Computed values

Al3In2Sc2N7 (space group #160) was studied in DFT (r2SCAN), where its lattice constant a equals 3.082 Å, its lattice constant c equals 53.11 Å, its density equals 5.686 g/cm³ and its mean distance to the nearest neighbour equals 2.154 Å.
Within DFT (r2SCAN), Ga3Al2P4Bi (space group #160) is found to have a calculated band gap of 0.0 eV.
ZnHg2CdTe4 (space group #115) (+2% equibiaxial strain in (110), other strain components zero) was studied in GAM, where its calculated band gap equals 0.0 eV.
RhLaH6 (space group #166) was studied in PET-OMAD-S (machine-learned potential) (remark: doubtful: it relaxed to a cell whose proportions differ from the given one's by over 8%), where its energy of formation equals -0.3 eV/atom.